We ran DFT (PBEsol) on orthorhombic CsRb3Ni2Bi4 in Amm2, No. 38 and found that its enthalpy of mixing ΔH_mix from the Cmcm end members Cs2NiBi2 and Rb2NiBi2 is -4.302 meV/atom.